First-principles data

compound, symmetry, theory, magnetic moment [μB/atom]
Gd3AmZr4O14, R-3m, r2SCAN, 0.68
CeZnGa, "P63/mmc, hexagonal", r2SCAN, 0.00
Ba2PaSe2S2, "I4/mmm, tetragonal", r2SCAN+rVV10, 0.00
KUVCl6, "P-31c, trigonal", r2SCAN+U+rVV10, 0.67
EuHfO3Cl, C2/m, r2SCAN, 1.00
Ni2V3W(PO4)6, P1, r2SCAN+U, 0.03
Ni2Ir, "C2/m, monoclinic", r2SCAN, 0.76
C20H40CoN4O12, "P-1, triclinic", r2SCAN+rVV10, 0.04
WCoIr2, "Cmcm, orthorhombic", r2SCAN, 0.00
PbMoF5, C2/c, r2SCAN+U, 0.00
C12H30Cl2N2NiO6, P-1, r2SCAN+rVV10, 0.04
MgFe11O18, "P1, triclinic", r2SCAN+U, 0.13
TlPu3Br8, "R-3m, rhombohedral", r2SCAN+U, 1.42
CsCo2AsBr8, "R-3, rhombohedral", r2SCAN+U+rVV10, 0.00
Hf4VSn, "C2/c, monoclinic", r2SCAN, 0.05
C8H7Co2O6P, "Cc, monoclinic", r2SCAN+rVV10, 0.00
sillenite Bi12CoO20, -, r2SCAN+U, 0.15
MnTa2O6, P42/mnm, r2SCAN+U, 0.00
Pu2O5, "C2/c, monoclinic", r2SCAN+U, 0.00
Rb2NpF6, Cmcm, r2SCAN, 0.00
Mn2Zr3S8, "C2/m, monoclinic", r2SCAN, 0.00
Fe5Al4, "I4/mmm, tetragonal", r2SCAN, 1.38
Ba3U2P2O5, I4/mmm, r2SCAN, 0.00
Zr18Co5Sn4, "Pm, monoclinic", r2SCAN, 0.13